Q: What does r2SCAN meta-GGA give for polar o-Hf0.5Zr0.5O2 with 18.8% of the cations replaced by Sc and 4.69% of the O sites left vacant as compensation (σ = 0, single SQS configuration, Hf13Zr13Sc6O61) (remark: not checked against measurements; the polar phase is strongly distorted; a more distorted form of the stress-free polar phase is lower)?
A: The lattice constant a is 5.194 Å, the lattice constant b is 5.064 Å and the lattice constant c is 5.089 Å.